- a-InGaZnO4 at a low density of 5.53 g/cm³, Ga atom (bonded to 4 O; 3.93 Å from the defect) at an O vacancy holding one H (charge +1; as H on metal; the missing O was bonded to 1 In and 2 Zn; nearest metals Zn at 1.5 Å, Zn at 1.6 Å, In at 2.5 Å, Ga at 2.9 Å and Zn at 3.4 Å): LAK on r2SCAN geometries (remark: such values missed their lab check; a learned potential made the glass) quadrupole coupling C_Q of ⁷¹Ga -15.0 MHz